When monoclinic Ba-Pd-In-Sn compound Ba2Pd6InSn [#12] is calculated with r2SCAN, the ωp is 3.00 eV, the rms electron group velocity at EF is 4.77 ×10⁵ m/s, the ρ·λ is 28.2 ×10⁻¹⁶ Ω m², the smallest intraband plasma frequency is 2.47 eV, the largest principal plasma frequency is 3.26 eV and the product of bulk resistivity and mean free path (ρ0λ) along the optimal axis is 24.1 ×10⁻¹⁶ Ω m².
When monoclinic Y4As2PSe [#10] is calculated with r2SCAN, the ωp is 3.95 eV, the rms electron group velocity at EF is 8.31 ×10⁵ m/s, the ρ·λ is 26.4 ×10⁻¹⁶ Ω m², the smallest intraband plasma frequency is 3.90 eV, the largest principal plasma frequency is 4.00 eV and the product of bulk resistivity and mean free path (ρ0λ) along the optimal axis is 26.0 ×10⁻¹⁶ Ω m².
We ran r2SCAN on tetragonal tantalum ruthenium silicide TaRu3Si2 [#123] and found that its ωp is 5.55 eV, its rms electron group velocity at EF is 5.28 ×10⁵ m/s, its ρ·λ is 9.81 ×10⁻¹⁶ Ω m², its smallest intraband plasma frequency is 2.88 eV, its largest principal plasma frequency is 6.48 eV and its product of bulk resistivity and mean free path (ρ0λ) along the optimal axis is 7.12 ×10⁻¹⁶ Ω m².
We ran r2SCAN on orthorhombic La-Y-Mg-Ir compound LaY2Mg3Ir3 [#38] and found that its ωp is 2.91 eV, its rms electron group velocity at EF is 3.62 ×10⁵ m/s, its ρ·λ is 23.6 ×10⁻¹⁶ Ω m², its smallest intraband plasma frequency is 2.76 eV, its largest principal plasma frequency is 3.14 eV and its product of bulk resistivity and mean free path (ρ0λ) along the optimal axis is 20.8 ×10⁻¹⁶ Ω m².